Simulation summary

Within HSE06 on r²SCAN geometries, an In atom (bonded to 5 O and 1 H; to 6 O without the defect; 2.25 Å from the defect) at an O vacancy holding two H (charge +2; as one H on metal and a hydroxyl; the missing O was bonded to 4 In; nearest metals In at 2.1 Å, In at 2.3 Å, In at 2.3 Å, In at 2.6 Å and Ga at 3.5 Å) in amorphous mixed oxide of indium, gallium and zinc in the atomic proportions 3:1:2 (remark: such values missed their lab check, which had only other elements; a learned potential made the glass) is found to have a nuclear quadrupole interaction constant C_Q(¹¹⁵In) of 139 MHz.
Within r²SCAN with semicore states, an O atom (bonded to 4 In at 2.16 to 2.21 Å) in amorphous mixed oxide of indium, gallium and zinc in the atomic proportions 2:1:2 (defect-free, melt-quenched sample 6) (remark: such values missed their lab check; a learned potential made the glass) is found to have a NQCC C_Q for ¹⁷O of 2.06 MHz.
an Si2=N• dangling bond near the Si3N4/polar GaN interfaces (2.7 Å into the amorphous Si3N4 from interface 1, the Ga face, (0001), of GaN against Si3N4, total charge 0, reaction: N• + H2 → N-H + H) was studied in LC-ωPBE (remark: one path at one site in one model; the bonds that change differ from those named; not checked against measurements), where its asymptotic reaction energy (separated reactants to separated products) equals -0.36 eV.
An In atom (bonded to 4 O; 3.36 Å from the defect) at interstitial H (charge +1; as a hydroxyl; nearest metals In at 2.5 Å, In at 2.6 Å, In at 2.6 Å, In at 2.8 Å and In at 3.1 Å) in amorphous mixed oxide of indium, gallium and zinc in the atomic proportions 10:1:1 was studied in LAK on r²SCAN geometries (remark: such values missed their lab check, which had only other elements; a learned potential made the glass; includes a lasting rearrangement of the glass), where its nuclear quadrupole interaction constant C_Q(¹¹⁵In) equals 305 MHz.
The reaction Ni* + 2 Htfac(g) → Ni vacancy holding 2 H + Ni(tfac)2(g) (tfac = trifluoroacetylacetonate) at a top Ni atom (originally bonded to 5 O) on pristine NiO(100) surface (surface unit cell of 1.38 nm²) was studied in rev-vdW-DF2//r²SCAN+rVV10 (remark: r2SCAN+rVV10 missed its lab check on which materials etch; another spin state is close in energy), where its ΔE_rxn per atom removed (overall reaction) equals -0.75 eV.
A substitutional tantalum impurity at the germanium site (Ta_Ge) in Ge4SeS3 [P-1] (ordered alloy, Wyckoff position 2i, coordinated by 3 S at an average distance of 2.44 Å) was studied in r²SCAN+rVV10 (remark: this charge state isn't settled), where its nearest-neighbour Ta–S distance, charge state 0 equals 2.49 Å, its off-center displacement of Ta (charge state 0) equals 0.81 Å, its nearest-neighbour Ta–S distance, charge state -1 equals 2.47 Å and its off-center displacement of Ta (charge state -1) equals 0.82 Å.
Within HSE06 ΔSCF on r²SCAN+rVV10 geometries, an O atom (in C6H19N3OTa; bonded to H and Ta, and to 2 La of the surface; donating an H bond to O) of the adsorbed product of the step O-Ta(NMe2)4* + H2O → O-Ta(NMe2)3(OH)* + HNMe2 (earlier: Ta(NMe2)5 binds at O-H and loses NMe2 as HNMe2) on hydroxylated (0001) slab of hexagonal La2O3 (OH coverage: 10.0 nm⁻²) (coverage 0.83 × 10¹⁴ cm⁻²) (remark: not checked against measurements; one of several forms of this termination; the surface is metastable, as it has a lower form; the product may have lower forms; a little less sure, as it converged slowly) is found to have an oxygen 1s core-electron binding energy shift (ΔCEBE) from O bonded to 2 H in gaseous H2O of -5.23 eV.
Within PW6B95-D3(BJ)//ωB97X-D3(BJ), an intermediate in the oxidative addition reaction Ru(CH2CHCHCH2)(CO)2 + CH4 → RuH(CH2CHCHCH2)(CH3)(CO)2 in the gas phase (spin multiplicity 1, containing both the breaking and the forming bonds) (remark: not checked against measurements) is found to have an enthalpy relative to the separated reactants at 298 K of -18.8 kJ/mol.
Within ωB97M-V/SMD//B3LYP-D4, the aqueous-phase reaction of H2O with Si(SiH3)(OH)2-SiH3 (Si cluster model) that breaks the Si-Si bond (associative reaction in pure water with 6 more waters included explicitly, alternative to the lowest route found) (remark: this method missed its lab check) is found to have an activation free energy at 25 °C (largest rise from the reactants or any earlier minimum) of 85.3 kJ/mol.
Within ωB97M-V//ωB97X-D3(BJ), the gas-phase protolysis RhF6 + HCOOH → Rh(HCOO)F5 + HF (remark: this method missed its lab check on transition metals' reaction enthalpies; a species has a lower, rearranged form) is found to have a ΔrH(298 K) of -89.4 kJ/mol, a molar Gibbs energy change on reaction at 100 °C and a pressure of 1 bar of -88.0 kJ/mol, a molar Gibbs energy change on reaction at 200 °C and a pressure of 1 bar of -87.6 kJ/mol, a molar Gibbs energy change on reaction at 300 °C and a pressure of 1 bar of -87.5 kJ/mol and a molar Gibbs energy change on reaction at 400 °C and a pressure of 1 bar of -87.4 kJ/mol.
Within r²SCAN+rVV10, the reaction Co(CO)2* + 2 Cl* → CoCl2(CO)2(g) at the added Co atom (originally bonded to 4 Cl) on CoCl2(10-14) with one added CoCl2 unit (1.49 nm² cell) (remark: not checked against measurements; another spin state is close in energy) is found to have a ΔE_des of the etch product of 1.73 eV.
An yttrium–fluorine defect pair (Y_Ge–F_O) in quartz-type GeO2 (charge +1, spin 1/2, about C1 symmetry, nucleus: Ge with 4 O at 1.73 to 1.74 Å, 3.6 Å from the atom with the most spin) was studied in DD-PBE0 on HSE06 geometries (remark: the isotropic part lacks core polarization), where its isotropic ⁷³Ge hyperfine constant equals 0.58 MHz and its ⁷³Ge axial hyperfine parameter b (defined by A∥ = a + 2b) equals -0.06 MHz.
A Hf atom (in Cl3Hf; bonded to 3 Cl, and to 2 O of the surface) of reacted HfCl4 (split into Cl3HHfO (with OH from the slab, on O) and Cl (on Ge)) on Ge(100)(2×1) with 0.5 ML OH and 0.5 ML H paired on each dimer, with OH confined to one side of the row (coverage 0.78 × 10¹⁴ cm⁻²) was studied in r²SCAN ΔSCF on r²SCAN+rVV10 geometries (remark: not checked against measurements; other products may be lower; less sure for a transition metal in a compound), where its Hf 4f7/2 CLS in the initial-state approximation, relative to Hf bonded to 4 Cl in an isolated HfCl4 molecule equals -1.22 eV.
Within ωB97M-V//r²SCAN+rVV10, GaMe3 adsorbed on bare 4H-SiC(11-20) (0.93 intact molecules per nm²) (remark: the same calculation in r2SCAN+rVV10 missed its lab check; partly dissociated, with a bond stretched by over 18%; at best metastable, as a reacted form is lower in r2SCAN+rVV10) is found to have an adsorption energy, negative when adsorption is favourable of -2.58 eV.
Within r²SCAN+rVV10, a C atom (bonded to H and C, and to Si of the surface) of intact adsorbed dicobalt hexacarbonyl tert-butylacetylene on clean β-Si3N4(0001) slab (coverage 0.67 × 10¹⁴ cm⁻²) (remark: the surface is metastable, as it has a lower form; partly dissociated, with a bond stretched by over 18%; at best metastable, as a reacted form is lower; a bond of the surface opens) is found to have a d_C-H of 1.09 Å, an internuclear distance of the carbon-carbon bond of 1.35 Å, a C–Si(surf) bond length of 1.80 Å and a height h above the top non-H atom of the adsorbate-free slab of 1.4 Å.
Within LDA, Pca2₁ ZrO2 with Mg on 3.12% and Mo on 3.12% of the cation sites (zero external stress, one special quasi-random Zr30MgMoO64 cell, domain-wall-free switching with interchange of the spacer and polar layers) (remark: not checked against measurements) is found to have an E_reversed − E_initial (dopants fixed in place) of -1.0 meV per formula unit and a Ps along c (ΔP/2) of 55.8 μC/cm2.
Within r²SCAN, a Zn atom (bonded to 4 O; 3.88 Å from the defect) at an O vacancy (charge 0; the missing O was bonded to 4 Zn; nearest metals Zn at 1.6 Å, Zn at 1.9 Å, Zn at 1.9 Å, Zn at 3.0 Å and In at 3.6 Å) in amorphous In-Ga-Zn oxide (In:Ga:Zn = 1:1:4) (remark: such values missed their lab check; a learned potential made the glass; the sign means little, as η is near 1) is found to have a C_Q(⁶⁷Zn) of 17.1 MHz and a quadrupolar asymmetry parameter ηQ of 0.90.
Within r²SCAN+rVV10//rev-vdW-DF2, the reaction Hf(CH3)* + H* → Hf* + CH4* on Hf/N-terminated HfN(100) (remark: the same calculation in rev-vdW-DF2 missed its lab check; the saddle is only one stage's, and another may be higher; a lower minimum lies just before the saddle; DFT didn't follow the whole path) is found to have an Ea relative to separately adsorbed reactants of 1.37 eV.
Within r²SCAN, a substitutional lanthanum impurity at the ruthenium site (La_Ru) in Ru2Al3 [I4/mmm] is found to have a Bader charge on La of 0.61 e, a La magnetic moment of 0 Bohr magnetons, a defect relaxation volume of 21.1 Å^3, a shortest La-Ru interatomic distance of 2.68 Å and a shortest La-Al interatomic distance of 2.83 Å.
An O atom (bonded to 2 In and 2 Zn; 3.22 Å from the defect) at interstitial H (charge +1; as a hydroxyl; nearest metals In at 2.6 Å, In at 2.7 Å, In at 2.8 Å, In at 2.9 Å and Ga at 3.1 Å) in amorphous mixed oxide of indium, gallium and zinc in the atomic proportions 4:2:3 was studied in HSE06 on r²SCAN geometries (remark: such values missed their lab check; a learned potential made the glass), where its NQCC C_Q for ¹⁷O equals 1.81 MHz.
Within HSE06, F interstitial in amorphous In-Ga-Zn-O (In:Ga:Zn = 2:2:1) (remark: a learned potential made the glass; not checked against measurements; a lower hop is often missed; one hop doesn't show how mobile it is) is found to have a σ(Ea) over sites, lowest single hop of F, q = -1 of 0.48 eV.
Within r²SCAN molecular dynamics, the recoil ejection of H from the surface of initially clean W(110) with 14.2 H atoms added per nm² (T = 0 K, cell area A = 0.85 nm², E_recoil = 3.294 eV, outward and ⊥ surface, outermost H bound to 3 substrate W atoms, single trajectory) is found to have an outward z-displacement of H at time 2.21 fs of 0.54 Å, an outward z-displacement of H at time 4.81 fs of 1.06 Å, an outward z-displacement of H at time 8.37 fs of 1.58 Å, an outward z-displacement of H at time 13.57 fs of 2.07 Å and an outward z-displacement of H at time 20.56 fs of 2.53 Å.
A strontium–fluorine defect pair (Sr_Hf–F_O) in polar orthorhombic HfO2 [Pca21] (charge 0, spin 1/2, on the O site with 3 Hf at a mean 2.10 Å, about C1 symmetry, nucleus: O with 1 O at 2.07 Å, 2 Hf at 2.08 Å and 1 Sr at 2.33 Å, with the most spin) was studied in HSE06 (remark: this charge is never the stable one; the electron may be partly the host's own), where its isotropic part of the ¹⁷O hyperfine tensor equals -56.0 MHz, its anisotropic ¹⁷O hyperfine coupling constant b (A∥ = a + 2b) equals -96.6 MHz, its ¹⁷O quadrupole coupling constant equals -9.94 MHz, its electric field gradient asymmetry parameter equals 0.39, its net unpaired spin inside the atomic Voronoi polyhedron equals 0.595 electrons and its integrated s spin density inside the atomic PAW sphere equals 0.011 electrons.
A vacancy–tin defect pair (V_As–Sn_Ga) in zinc-blende GaAs [F-43m] (charge +1, spin 1/2, about Cs symmetry, nucleus: Ga with 3 As at 2.48 to 2.50 Å, with the most spin) was studied in r²SCAN on HSE06 geometries (remark: this charge is never the stable one; the isotropic part lacks core polarization; in a test radical the isotropic part was over 25% off the all-electron value), where its ⁶⁹Ga isotropic hyperfine coupling equals 1936 MHz and its dipolar hyperfine coupling T(⁶⁹Ga) (A∥ = A_iso + 2T) equals 67.2 MHz.